formula & space group & system & theory & result \\
\hline
PdFeCo & No. 107 & on the lattice of MnFeCo & GGA-PBE & mean distance to the nearest neighbour 2.407 Å; mean distance from the Pd site to its 12 nearest neighbours 2.520 Å \\
CuO & P42/mmc & +2% uniaxial strain along [110], other dimensions held & GGA-PBE & mean distance to the nearest neighbour 1.969 Å; shortest distance from O to its first shell of neighbours 1.969 Å; longest distance from O to its first shell of neighbours 1.969 Å \\